Calculated properties

Compound & Space group & Functional & Energy of mixing from LaHCl2 and LaFCl2 in the R3m structure [meV/atom] \\
\hline
La$_{3}$H$_{2}$FCl$_{6}$ & Cm, No. 8 & BLYP+D3 & 1.547 \\